First-principles data

Q: What does DFT-r2SCAN give for P at the Σ5 (210)[001] symmetric tilt grain boundary in fcc Cu (substituting on the most compressed Cu site, one solute atom per 0.86 nm²) (remark: this method missed its lab check)?
A: The segregation energy relative to a substitutional site in bulk Cu (negative = favorable segregation) is -0.04 eV.